Calculated properties

compound	symmetry	case	theory	hole conductivity effective mass (directional harmonic mean) [mₑ]	strain energy [meV/atom]	uniaxial stress (+ tensile, − compressive) [GPa]
Al1 As2 In2 P1	Pm	+2% uniaxial strain along [001], other dimensions held	r²SCAN	0.144	4.073	2.546